DFT results

crystal & symmetry & method & result \\
\hline
hexagonal PdZn₄Sr & P6̄m2 & r2SCAN+SOC & mean atomic volume 18.3 Å³ per atom \\
trigonal HfTlCsF₆ & P312 & HSEsol & calculated Eg^dir 6.478 eV \\
monoclinic CuBrCl & P2/m & LDA & net spin moment 0.00 μB per atom \\
monoclinic Pb₃S₂BrCl & Cm & PBEsol & E_form -0.78 eV atom⁻¹ \\